First-principles data

r2SCAN gives β-SiC (remark: doubtful: it includes the strain energy of another functional's geometry) a ΔE relative to P63mc of 0.19 meV per atom.

vdW-DF-cx predicts that wurtzite ZnS (space group P6_3mc) (started as wurtzite) has a ΔE relative to P63mc of -0.34 meV per atom.